{"compound": "trigonal lithium sodium sulfate", "experiment": "density 2.54 g/cm³ (hexagonal)", "method": "r²SCAN", "density [g/cm³]": 2.55, "energy above competing phases [meV/atom]": -3, "cohesive energy [eV/atom]": 4.43}
{"compound": "Sr2TaCu3P4", "space_group": "P-3m1, no. 164", "method": "r2SCAN+rVV10", "computed band gap [eV]": 0.0}
{"compound": "thallium oxychloride", "space_group": "Pmmn, no. 59", "method": "HSE06+D3", "formation energy [eV per atom]": -0.7}
{"compound": "PdIn2", "space_group": "I4/mcm, no. 140", "method": "r2SCAN+rVV10", "formation energy [eV per atom]": -0.4}
{"compound": "HgAlS2", "space_group": "P-1, no. 2", "method": "DD-RSH-CAM with spin-orbit coupling", "computed band gap [eV]": 3.3}
{"compound": "potassium trichlorostannate", "space_group": "R-3, no. 148", "method": "HSE06", "computed least direct gap [eV]": 4.45}
{"compound": "Hg2Br", "space_group": "C2/m, no. 12", "method": "r2SCAN+D4", "formation energy [eV per atom]": -0.3}
{"compound": "ZrMoTc2", "space_group": "Fm-3m", "method": "GGA-PBEsol", "density [g/cm³]": 10.07, "states at Fermi level [per eV per atom]": 0.39}